Task: estimate the r2SCAN with semicore states result for a Zn atom (bonded to 4 O at 1.92 to 2.10 Å) in amorphous InGaZnO4 of low density (4.75 g/cm³) (defect-free, quenched sample 1) (remark: such values missed their lab check; a learned potential made the glass).
Answer: ⁶⁷Zn quadrupolar coupling constant C_Q 23.7 MHz